{"formula": "hydrogen-terminated Si(110) surface", "case": "reaction SiHCl3(g) + H* → SiHCl2* + HCl(g) (exchange with a surface group; the two bonds swap partners) at a surface Si atom, in-plane supercell area 1.25 nm²", "xc": "transition-state theory on rev-vdW-DF2//r2SCAN+rVV10", "remark": "not checked against measurements", "log10 of the rate of crossing the barrier in s⁻¹ (from the gas at 1 Torr, per free site, 400 °C)": -13.8, "log10 of the rate of crossing the barrier in s⁻¹ (from the gas at 1 Torr, per free site, 600 °C)": -10.1, "log10 of the rate of crossing the barrier in s⁻¹ (from the gas at 1 Torr, per free site, 800 °C)": -7.7, "log10 of the rate of crossing the barrier in s⁻¹ (from the gas at 1 Torr, per free site, 1000 °C)": -6.1, "log10 of the rate constant of crossing the barrier in s⁻¹ (from the adsorbed state, 400 °C)": -4.5, "log10 of the rate constant of crossing the barrier in s⁻¹ (from the adsorbed state, 600 °C)": -0.6}
{"formula": "α-cristobalite SiO2(101) with a single-silanol density of 4.9 nm⁻²", "case": "reaction O-SiH2I* + NH2 → O-SiHI* + NH3 (hydrogen abstraction by a radical; following O-H* + SiH2I2 → O-SiH2I* + HI; the grafted Si is bonded to one O of the surface), A_cell = 1.63 nm²", "xc": "transition-state theory on HSE06-D3(BJ)//r2SCAN+rVV10 with a ωB97M-V cluster correction", "remark": "not checked against measurements; depends by tenths of an eV on whether the radical is hydrogen-bonded; depends on whether the radical takes a hydrogen bond", "log10 of the rate of crossing the barrier in s⁻¹ (from the gas at 1 Torr, per free site, 300 °C)": 4.8, "log10 of the rate of crossing the barrier in s⁻¹ (from the gas at 1 Torr, per free site, 400 °C)": 4.4, "log10 of the rate constant of crossing the barrier in s⁻¹ (from the adsorbed state, 100 °C)": 8.8, "log10 of the rate constant of crossing the barrier in s⁻¹ (from the adsorbed state, 200 °C)": 9.4, "log10 of the rate constant of crossing the barrier in s⁻¹ (from the adsorbed state, 300 °C)": 9.8, "log10 of the rate constant of crossing the barrier in s⁻¹ (from the adsorbed state, 400 °C)": 10.1}